We ran r2SCAN+D3(BJ) on TiPb2S3Se3 (P3m1) and found that its volume is 24.2 A^3/atom.